Computed values

trigonal Ge2Sb2Se5 [P-3m1, trigonal] | r2SCAN+rVV10 | bulk elastic modulus 42 GPa